DFT results

With DD-PBE0 on HSE06 geometries, we obtain for a substitutional Zn impurity adjacent to Cr at an interstitial site in diamond cubic Si (charge +1, spin 3/2, about C3v symmetry, nucleus: Si with 4 Si at 2.35 to 2.37 Å, 6.03 Å from the atom with the most spin, mean of 6 alike) (remark: may be spin-contaminated; the isotropic part lacks core polarization) a ²⁹Si isotropic hyperfine coupling constant of 1.63 MHz and an axial component b of the ²⁹Si hyperfine tensor (A∥ = a + 2b) of 0.70 MHz.
With PBEsol on HSE06 geometries, we obtain for Cl replacing C adjacent to vanadium replacing Si in 4H-CSi (space group #186) (4H polytype, charge -1, spin 3/2, on the hexagonal site of C and the hexagonal site of Si, about Cs symmetry, nucleus: Si with 4 C at 1.85 to 1.90 Å, 2.78 Å from the atom with the most spin, mean of 2 alike) (remark: the isotropic part lacks core polarization) a ²⁹Si isotropic hyperfine coupling constant of -9.26 MHz and an axial component b of the ²⁹Si hyperfine tensor (A∥ = a + 2b) of 0.81 MHz.
With PBEsol on HSE06 geometries, we obtain for La on Hf's site next to P on Si's site in HfSiO4 (space group I41/amd) (charge +1, spin 1/2, about C2v symmetry, nucleus: Si with 4 O at 1.61 to 1.62 Å, 1.62 Å from the atom with the most spin) (remark: not a gapped ground state in this method; the isotropic part lacks core polarization) a ²⁹Si isotropic hyperfine coupling constant of 7.93 MHz and an axial component b of the ²⁹Si hyperfine tensor (A∥ = a + 2b) of -0.07 MHz.
With DD-PBE0 on HSE06 geometries, we obtain for Ir on Si's site in β-Si3N4 (space group P63/m) (charge -2, spin 1/2, about C1 symmetry, nucleus: Si with 4 N at 1.63 to 1.75 Å, 3.16 Å from the atom with the most spin) (remark: the ground state is unsure; the isotropic part lacks core polarization) a ²⁹Si isotropic hyperfine coupling constant of -7.43 MHz and an axial component b of the ²⁹Si hyperfine tensor (A∥ = a + 2b) of -1.05 MHz.
Calculations on S replacing O adjacent to Zr replacing Si in alpha-quartz O$_{2}$Si (charge -1, spin 1/2, about C1 symmetry, nucleus: Si with 3 O at 1.63 Å and 1 S at 2.02 Å, 3.37 Å from the atom with the most spin) with PBEsol on HSE06 geometries (remark: the isotropic part lacks core polarization) yield a ²⁹Si isotropic hyperfine coupling constant of 2.61 MHz and an axial component b of the ²⁹Si hyperfine tensor (A∥ = a + 2b) of -2.67 MHz.
With DD-PBE0 on HSE06 geometries, we obtain for Si on Hf's site next to Si on Hf's site in monoclinic HfO2 (space group P21/c) (charge +1, spin 1/2, about C1 symmetry, nucleus: Si with 4 O at 1.65 to 1.71 Å, part of the defect, 3.2 Å from the atom with the most spin) (remark: the isotropic part lacks core polarization) a ²⁹Si isotropic hyperfine coupling constant of 0.21 MHz and an axial component b of the ²⁹Si hyperfine tensor (A∥ = a + 2b) of -0.28 MHz.
With r²SCAN on HSE06 geometries, we obtain for vanadium replacing Si in sinoite (N$_{2}$OSi$_{2}$) (charge -1, spin 1, about C1 symmetry, nucleus: Si with 1 O at 1.63 Å and 3 N at 1.67 to 1.74 Å, 3.0 Å from the atom with the most spin) (remark: the isotropic part lacks core polarization) a ²⁹Si isotropic hyperfine coupling constant of -12.8 MHz and an axial component b of the ²⁹Si hyperfine tensor (A∥ = a + 2b) of -0.82 MHz.